InGeSb$_{2}$ in R-3m was studied in LAK, where its ΔE$_{f}$ equals 0.2 eV atom⁻¹.
FrNa$_{2}$AsS$_{4}$ in I-42m was studied in DFT-r2SCAN, where its ΔE$_{f}$ equals -1.0 eV atom⁻¹.
Hf3TaC4 in Pmmm was studied in r2SCAN-L (remark: doubtful: it includes the strain energy of another functional's geometry), where its ΔE$_{f}$ equals -1.0 eV atom⁻¹.
Ti$_{6}$In$_{2}$O in P-3m1 was studied in DFT (LDA), where its ΔE$_{f}$ equals -0.9 eV atom⁻¹.